DFT results

- (11$\bar{2}$0) B$_2$NP surface (space group R3m), 7.3 Å thick: PET-OMAD-S (machine-learned potential) specific surface energy 0.81 J m⁻²
- LiOH (space group P4/nmm), sheet, 3 layers: PBE+D3(BJ) cleavage energy E$_{cl}$ 0.47 J m⁻²
- RuPt4 (space group I4/mmm): PBE mean density of states in a window of roughly ±0.2 eV centred on E$_F$ 1.249 states/eV per atom, G$_{Hill}$ 99.68 GPa, modulus of elasticity (Hill average) 265.5 GPa, elastic stiffness constant C$_{11}$ 434.1 GPa, elastic stiffness constant C$_{12}$ 158.1 GPa, elastic stiffness constant C$_{13}$ 204.3 GPa
- (001) MgCuAl$_2$ surface (space group Cmcm), 14.1 Å thick: PBEsol work function φ 4.31 eV
- NiCuAl2 (space group Cm), (010) surface, 5.8 Å film: r2SCAN work function φ 4.17 eV
- (11$\bar{2}$0) HfWN$_2$ surface (space group P$\bar{6}$m2), 4.4 Å thick: PET-OMAD-S (machine-learned potential) specific surface energy 2.44 J m⁻²
- WC-type NbN (space group P$\bar{6}$m2), substitutional Cl on the N site ($\mathrm{Cl_{N}}$), on 1 of 18 sublattice sites: PBEsol mean density of states in a window of roughly ±0.4 eV centred on E$_F$ 0.140 states/eV per atom
- sulphohalite (Na$_6$S$_2$O$_8$FCl), substitutional Ca on the Na site ($\mathrm{Ca_{Na}}$), on 1 of 12 sublattice sites: PBE (remark: doubtful) total spin magnetic moment of the cell 0.192 μ_B, largest local magnetic moment (spin contribution) 0.042 μ_B
- HfZrN$_2$ (space group Pm), neutral N-site vacancy ($\mathrm{V_{N}}$) (site 1 of 6), simulation box of 24 atoms: r2SCAN average outward breathing displacement of the defect's nearest neighbours 0.025 Å, largest host-atom relaxation distance 0.035 Å
- YMn2GeC(100) (space group Cmcm), 5.6 Å film: PBEsol specific surface energy 2.20 J m⁻²
- ZrSi$_2$ (space group Cmcm), substitutional Zn on the Si site ($\mathrm{Zn_{Si}}$) (next to 4 Si and 4 Zr), biaxial ε$_∥$ = +1.2% on (001), doping level 1/20: r2SCAN mean density of states in a window of roughly ±0.4 eV centred on E$_F$ 0.208 states/eV per atom
- Sc$_2$InGaO$_6$ (space group R3), neutral Sc-site vacancy ($\mathrm{V_{Sc}}$) (site 1 of 2), simulation box of 40 atoms: PBEsol average outward breathing displacement of the defect's nearest neighbours 0.229 Å, largest host-atom relaxation distance 0.364 Å
- CdMg$_3$S$_3$Te (space group P3m1), neutral Te-site vacancy ($\mathrm{V_{Te}}$), simulation box of 32 atoms: HSE06@PBE computed largest spacing between adjacent energy levels near the Fermi level 1.288 eV, computed E$_{gap}$ (HOMO-LUMO) 1.288 eV
- rock-salt HfC (space group Fm-3m), (001) surface, 11.6 Å film: r2SCAN mean density of states in a window of roughly ±0.2 eV centred on E$_F$ 0.127 states/eV per atom
- Si, thin film exposing the (001) face, ~10 Å thick, outermost Si replaced by Ge: PBEsol (remark: doubtful) mean density of states in a window of roughly ±0.2 eV centred on E$_F$ 0.405 states/eV per atom
- (10$\bar{1}$0) 2H-SiC surface (space group P6$_3$mc), H-terminated 13.3 Å slab: PBEsol CBM depth below vacuum 2.47 eV